Ba2 Ca1 P2 in P2_1/c / DFT (r2SCAN) / r²SCAN energy gap without spin-orbit interaction: 1.80 eV
Cs1 Cu3 O2 in P-3m1 / DFT (r2SCAN) / r²SCAN energy gap without spin-orbit interaction: 1.74 eV
Mg7 N6 Si1 in Ibam / DFT (r2SCAN) / r²SCAN energy gap without spin-orbit interaction: 2.23 eV
Al1 Cu1 S4 Sn1 in Imma / DFT (r2SCAN) / r²SCAN energy gap without spin-orbit interaction: 0.86 eV
Br3 H3 N1 Sc1 in P-1 / DFT (r2SCAN) / r²SCAN energy gap without spin-orbit interaction: 3.36 eV
Al1 Mo1 O7 V1 in Pnma / DFT (r2SCAN) / r²SCAN energy gap without spin-orbit interaction: 2.61 eV
C15H17N3 in P-1 / DFT (r2SCAN) / r²SCAN energy gap without spin-orbit interaction: 2.66 eV
C6H10 in P-1 / DFT (r2SCAN) / r²SCAN energy gap without spin-orbit interaction: 4.92 eV
F7 Fr3 Pb2 in I4/mmm / DFT (r2SCAN) / r²SCAN energy gap without spin-orbit interaction: 3.58 eV
RhGeS3 in C2/m / DFT (r2SCAN) / r²SCAN energy gap without spin-orbit interaction: 0.44 eV
Bi1 Cs1 K1 Li1 in R3m / DFT (r2SCAN) / r²SCAN energy gap without spin-orbit interaction: 0.40 eV
Ba4 O26 Ti11 in P1 / DFT (r2SCAN) / r²SCAN energy gap without spin-orbit interaction: 3.28 eV